Computed values

With rev-vdW-DF2, we obtain for ZrS (P4/nmm) a density of states N(E) averaged over approximately E_F ± 0.2 eV of 0.680 states/eV per atom.
With WC, we obtain for VTiSi (P4/nmm) (in the ZrTiSi lattice) a density of states N(E) averaged over approximately E_F ± 0.2 eV of 1.167 states/eV per atom.